Calculated properties

| compound | case | functional | remark | qB(reacting Ti, TS) from Bader charge analysis [e] | qB(reacting Mo, TS) from Bader charge analysis [e] | qB(reacting Cl, TS) from Bader charge analysis [e] |
|---|---|---|---|---|---|---|
| clean TiN (100) facet | reaction MoO2Cl2 → MoO2Cl* + Cl* at a full inhibitor layer of pivalic acid (bound by tBuCOOH → C5H9O2* + ½ H2; 3.9 per nm²), 1.78 nm² supercell | r2SCAN+rVV10 | its electronic state is in doubt; the reference layer relaxed to a lower form | 1.94 | 2.22 | -0.70 |